MoN [P6<sub>3</sub>/mmc, No. 194], +2% isotropic strain within the (0001) plane by DFT-LDA -> density of states within about 0.2 eV of the Fermi level 0.391 states/eV per atom, energy relative to the unstrained cell 17.49 meV/atom, mean in-plane stress, positive in tension 14.00 GPa
AuHfGe [P-62m, No. 189], pressure: 2 GPa by GGA-PBE -> density of states within about 0.2 eV of the Fermi level 0.598 states/eV per atom
TiWGe<sub>2</sub>Si<sub>2</sub> [P4mm, No. 99] by r²SCAN -> density of states within about 0.2 eV of the Fermi level 0.316 states/eV per atom
NiCo<sub>2</sub>Ir [P4/mmm, No. 123], pressure: 8 GPa by GGA-PBEsol -> density of states within about 0.2 eV of the Fermi level 1.458 states/eV per atom, mean Fermi velocity 2.659 10⁵ m/s, spin polarisation near the Fermi level -34.51 %, largest spin moment on one atom 1.582 μB
Al<sub>2</sub>Ti<sub>4</sub>CN [P-3m1, No. 164], +2.25% isotropic strain within the (0001) plane by GGA-PBEsol -> density of states within about 0.2 eV of the Fermi level 0.410 states/eV per atom, energy relative to the unstrained cell 12.36 meV/atom, mean in-plane stress, positive in tension 6.628 GPa
BaAg5 [P6/mmm], -0.8% biaxial strain in the (0001) plane by GGA-PBEsol (remark: doubtful) -> density of states within about 0.2 eV of the Fermi level 0.470 states/eV per atom
TiHfN<sub>2</sub> [P4/mmm, No. 123] by GGA-PBE -> density of states within about 0.2 eV of the Fermi level 0.427 states/eV per atom, mean Fermi velocity 7.103 10⁵ m/s
In<sub>3</sub>Li [Pm-3m, No. 221] by SCAN (remark: doubtful) -> density of states within about 0.2 eV of the Fermi level 0.362 states/eV per atom, mean Fermi velocity 12.53 10⁵ m/s